Calculated properties

When the gas-phase dissociative ionization e⁻ + S(OH)(OiPr) → S(OH)⁺ + OiPr + 2 e⁻ is calculated with r2SCAN-D4//ωB97X-D3(BJ) (remark: not checked against measurements), the thermochemical threshold Eth(0 K) is 11.94 eV.
We ran ωB97M-V//ωB97X-D3(BJ) on the gas-phase dissociative electron attachment e⁻ + VCp → V + Cp⁻ (remark: not checked against measurements; a ground state's spin is unsure) and found that its thermochemical threshold Eth(0 K) is 1.62 eV.
When the gas-phase dissociative electron attachment e⁻ + TaF4(SMe) → TaF3(SMe) + F⁻ is calculated with PBE0-D3(BJ)//ωB97X-D3(BJ) (remark: not checked against measurements), the thermochemical threshold Eth(0 K) is 2.59 eV.
We ran CCSD(T)//ωB97X-D3(BJ) on the gas-phase dissociative electron attachment e⁻ + MoOCl(NMe2) → MoO(NMe2)⁻ + Cl (remark: not checked against measurements; some of this molecule's thresholds have a large triples correction; a ground state's spin is unsure) and found that its thermochemical threshold Eth(0 K) is 3.57 eV.
We ran r2SCAN-D4//ωB97X-D3(BJ) on the gas-phase ion-pair formation e⁻ + BMe2Cl → BMeCl⁺ + CH3⁻ + e⁻ (remark: not checked against measurements) and found that its thermochemical threshold Eth(0 K) is 11.05 eV.
We ran CCSD(T)//ωB97X-D3(BJ) on the gas-phase dissociative ionization e⁻ + C3H8 → iPr⁺ + H + 2 e⁻ (parent molecule: propane) and found that its thermochemical threshold Eth(0 K) is 11.57 eV.
When the gas-phase dissociative ionization e⁻ + TaEtCl → TaEt⁺ (rearranged) + Cl + 2 e⁻ is calculated with ωB97M-V//ωB97X-D3(BJ) (remark: not checked against measurements; a ground state's spin is unsure), the thermochemical threshold Eth(0 K) is 11.90 eV.
We ran ωB97M-V//ωB97X-D3(BJ) on the gas-phase dissociative electron attachment e⁻ + RuBr2(CO)2 → RuBr2(CO)⁻ + CO (remark: not checked against measurements) and found that its thermochemical threshold Eth(0 K) is -1.75 eV.
When CoI⁻ formation through loss of neutral CO in DEA to gaseous CoI(CO) is calculated with r2SCAN-D4//ωB97X-D3(BJ) (remark: not checked against measurements; a ground state's spin is unsure), the thermochemical threshold Eth(0 K) is 0.57 eV.
We ran ωB97M-V//ωB97X-D3(BJ) on the electron-attachment-induced cleavage of vapor-phase AgF₂ into neutral AgF and the atomic fluorine anion (remark: not checked against measurements) and found that its thermochemical threshold Eth(0 K) is -1.41 eV.
We ran ωB97M-V//ωB97X-D3(BJ) on the gas-phase ion-pair formation e⁻ + AlH3(NCMe) → AlH2(NCMe)⁺ + H⁻ + e⁻ (NCMe: acetonitrile) (remark: not checked against measurements) and found that its thermochemical threshold Eth(0 K) is 8.02 eV.
We ran B2GP-PLYP-D3(BJ)//ωB97X-D3(BJ) on the gas-phase ion-pair formation e⁻ + Ru(dmbd)(CO) → Ru(dmbd)⁻ + CO⁺ + e⁻ (dmbd: 2,3-dimethylbutadiene) (remark: not checked against measurements) and found that its thermochemical threshold Eth(0 K) is 16.13 eV.
We ran B2GP-PLYP-D3(BJ)//ωB97X-D3(BJ) on the gas-phase dissociative electron attachment e⁻ + GaH(OH)2 → GaH(OH)⁻ + OH (remark: not checked against measurements) and found that its thermochemical threshold Eth(0 K) is 3.16 eV.
When the gas-phase dissociative electron attachment e⁻ + AlMe(SiH3) → Al(SiH3) + CH3⁻ is calculated with B2GP-PLYP-D3(BJ)//ωB97X-D3(BJ) (remark: not checked against measurements), the thermochemical threshold Eth(0 K) is 2.10 eV.
When the gas-phase electron–AlCl(OH)₂ collision process yielding the Al(OH)₂⁺ fragment ion, a neutral Cl atom and 2 free electrons is calculated with B2GP-PLYP-D3(BJ)//ωB97X-D3(BJ) (remark: not checked against measurements; a structure keeps a stray imaginary mode), the thermochemical threshold Eth(0 K) is 12.27 eV.
When the gas-phase dissociative ionization e⁻ + Mn(iPr-amd) → Mn + iPr-amd⁺ (rearranged) + 2 e⁻ (iPr-amd: N,N'-diisopropylacetamidinato) is calculated with PBE0-D3(BJ)//ωB97X-D3(BJ) (remark: not checked against measurements), the thermochemical threshold Eth(0 K) is 8.50 eV.